First-principles data

## cubic HfSiO$_{4}$ (hafnium(IV) silicate) in F$\bar{4}$3m, cubic, +2% biaxial strain in the (001) plane, other dimensions held
SevenNet-l3i5 (machine-learned potential) results
frequency of the lowest Γ-point optical mode (negative values denote imaginary frequencies): 114.8 cm^-1

## half-Heusler HfNiSi, -2.25% biaxial strain in the (001) plane
rSCAN results
frequency of the lowest Γ-point optical mode (negative values denote imaginary frequencies): 248.6 cm^-1

## cubic Cs2 Nb1 S6 Ta1 in Fm$\bar{3}$m, cubic
DFT (PBE) results
frequency of the lowest Γ-point optical mode (negative values denote imaginary frequencies): -147.7 cm^-1

## MoP in P-6m2, +1.2% biaxial strain in the (0001) plane
optB88-vdW results
frequency of the lowest Γ-point optical mode (negative values denote imaginary frequencies): 370.9 cm^-1

## purple plague (gold dialuminide) in Fm$\bar{3}$m, cubic, -0.8% uniaxial strain along [001]
PET-OMat-S (machine-learned potential) results
frequency of the lowest Γ-point optical mode (negative values denote imaginary frequencies): 200.3 cm^-1

## orthorhombic Al1 C1 N3 Nb3 in Pmm2, orthorhombic
PET-OMat-S (machine-learned potential) results
frequency of the lowest Γ-point optical mode (negative values denote imaginary frequencies): -94.16 cm^-1

## orthorhombic Ge2 Ti1 W1 in Pmm2, orthorhombic
PET-OMat-S (machine-learned potential) results
frequency of the lowest Γ-point optical mode (negative values denote imaginary frequencies): 123.2 cm^-1

## LiAuF6 in R-3, -1.6% biaxial strain in the (0001) plane
r2SCAN meta-GGA results
frequency of the lowest Γ-point optical mode (negative values denote imaginary frequencies): 129.8 cm^-1